Computed values

When the reaction CH2FI(g) + e⁻ → CHFI(g) + H⁻(g) is calculated with ωB97M-V//ωB97X-D3(BJ) (remark: not checked against measurements), the thermochemical reaction threshold ΔE(0 K) is 3.44 eV.

We ran ωB97M-V//ωB97X-D3(BJ) on the gas-phase dissociative ionization e⁻ + GaH3(OMe2) → GaH2(OMe2)⁺ + H + 2 e⁻ (remark: not checked against measurements) and found that its thermochemical reaction threshold ΔE(0 K) is 8.95 eV.